Computed values

r2SCAN+rVV10 predicts that SnTe (tin telluride) (No. 194) has a near-Fermi-level density of states (DOS, window half-width ≈ 0.4 eV) of 0.191 states/eV per atom.
r²SCAN predicts that ordered InAs<sub>0.5</sub>P<sub>0.5</sub> (No. 123) (periodic 1/1 multilayer) has a near-Fermi-level density of states (DOS, window half-width ≈ 0.4 eV) of 0.485 states/eV per atom, a VRH shear modulus G of 38.09 GPa, an isotropic Young's modulus in the Voigt–Reuss–Hill (VRH) scheme of 98.11 GPa, a Hill-averaged Poisson ratio of 0.288, a polycrystalline P-wave velocity of 4.486 km/s and a polycrystalline shear wave velocity of 2.448 km/s.
v2-sregTM gives LiPdCu6 (P4/mmm) (1 + 1 superlattice) a near-Fermi-level density of states (DOS, window half-width ≈ 0.4 eV) of 0.277 states/eV per atom.
mBEEF gives Hf<sub>2</sub>ZrTiC<sub>2</sub>Si<sub>2</sub> (No. 6) (periodic 1/1 multilayer) a near-Fermi-level density of states (DOS, window half-width ≈ 0.4 eV) of 0.335 states/eV per atom.